{"compound": "InGaZnO4 (amorphous, quench rate = 3 K/ps)", "system": "Zn atom (bonded to 4 O at 1.87 to 2.04 Å), defect-free, quenched sample 3", "method": "LAK on r2SCAN geometries", "remark": "such values missed their lab check; a learned potential made the glass", "⁶⁷Zn NMR quadrupolar coupling parameter C_Q [MHz]": -26.4}